{"compound": "MnGa2", "space_group": "P6/mmm, no. 191", "method": "HISS", "net magnetic moment [μB per atom]": 0.0}
{"compound": "Hg5MnSe2Te4", "space_group": "P3m1", "method": "r2SCAN+rVV10", "remark": "not the ground state", "net magnetic moment [μB per atom]": 0.4}
{"compound": "Er2BiTe", "space_group": "R-3m", "system": "at 1.5 GPa", "method": "MS-PBEl", "net magnetic moment [μB per atom]": 1.3}
{"compound": "TiAgAu", "space_group": "I4mm, no. 107", "method": "PBEsol", "net magnetic moment [μB per atom]": 0.1}
{"compound": "MnFeSe2", "space_group": "P-4m2, no. 115", "method": "sX-LDA", "net magnetic moment [μB per atom]": 2.2}
{"compound": "wolframite-type NiMoO4", "system": "[100] axis strained uniaxially by +2.4%", "method": "r2SCAN", "remark": "not the ground state", "net magnetic moment [μB per atom]": 0.3}
{"compound": "VBr2", "space_group": "P-3m1, no. 164", "method": "LDA+U", "net magnetic moment [μB per atom]": 1.0}
{"compound": "MnFe2Co3", "space_group": "P4/mmm, no. 123", "method": "r2SCAN+rVV10", "net magnetic moment [μB per atom]": 2.3}
{"compound": "VN2F4", "space_group": "P-1, no. 2", "method": "PBEsol", "net magnetic moment [μB per atom]": 0.1}
{"compound": "Cr3WSb8", "space_group": "P422, no. 89", "method": "r2SCAN+rVV10", "net magnetic moment [μB per atom]": 0.8}
{"compound": "Cd2MnI6", "space_group": "P-31m, no. 162", "method": "r2SCAN+rVV10", "net magnetic moment [μB per atom]": 0.6}
{"compound": "CaIr2O6", "space_group": "P-31m, no. 162", "system": "in the unit cell of BaIr2O6", "method": "MS-B86bl", "net magnetic moment [μB per atom]": 0.2}
{"compound": "Co2GaBiO6", "space_group": "R3, no. 146", "method": "rSCAN", "remark": "not the ground state", "net magnetic moment [μB per atom]": 0.4}
{"compound": "Sc3CoNi2", "space_group": "P4/mmm, no. 123", "method": "HISS", "net magnetic moment [μB per atom]": 0.2}
{"compound": "ZrVAs2", "space_group": "P6_3mc, no. 186", "system": "in the unit cell of ZrTiAs2", "method": "PBEsol", "net magnetic moment [μB per atom]": 0.3}
{"compound": "Ag2Rh3Zn", "space_group": "P4/mmm", "system": "on the lattice of Ag2Cu3Zn", "method": "WC", "net magnetic moment [μB per atom]": 0.0}